Computed values

Al [Fm-3m], randomly placed Ar atoms on Al sites, 5.8 per 100 lattice sites
functional: LDA on PBEsol geometries
remark: the lattice partly rebuilt itself on relaxing; a cell changed shape, which a film might not allow
g(E$_F$), electronic density of states per atom at the Fermi level: 0.41 states/(eV atom)

cubic Al-Sc compound Al$_3$Sc [Pm$\bar{3}$m], random substitution of aluminum by antimony, defect-to-lattice-site ratio 12.0:100, corresponding to 16% of the aluminum positions
functional: DFT (PBEsol)
g(E$_F$), electronic density of states per atom at the Fermi level: 0.43 states/(eV atom)